First-principles data

At the AM05 level, Re3FeB4 (space group Pm) (remark: doubtful: it includes the strain energy of another functional's geometry) shows a formation enthalpy of -0.24 eV atom⁻¹.
According to DFT (r2SCAN), rhombohedral KTaF6 (space group R-3m, #166) (lattice fixed to that of TlTaF6) (remark: without LO-TO splitting) has an ω_max(Γ) of 683 cm^-1.